{"compound": "B2 CoGa", "space_group": "Pm-3m, #221", "system": "+1% biaxial strain in the (111) plane", "method": "LDA", "density of states within about 0.2 eV of the Fermi energy [states/eV per atom]": 0.699, "avg. Fermi velocity vF [10⁵ m/s]": 2.734, "energy relative to the unstrained structure [meV/atom]": 2.882, "direction-averaged in-plane stress σip (positive for tension) [GPa]": 4.244}
{"compound": "trigonal CoAuIn3", "space_group": "P3m1, #156", "method": "PBEsol", "V/N [Å^3/atom]": 19.2}